PBEsol ΔSCF on r²SCAN+rVV10 geometries gives a surface Cu atom (bonded to 9 Cu, and to N of the adsorbate; 0.2 Å above the adsorbate-free surface's top heavy atom; one of 2 alike) beside the adsorbed product of the step aniline → NHPh* + H* (aniline dissociates at a bond to H) on bare Cu(111) (coverage 1.14 per nm²) (remark: its lab check passed, but had no case like this; the product may have lower forms) a core-level Cu 2p3/2 binding energy (from the Fermi level, calibrated to one measured line) of 932.47 eV and a core-level Cu 2p3/2 binding-energy shift (relative to the substrate's own line) of -0.34 eV.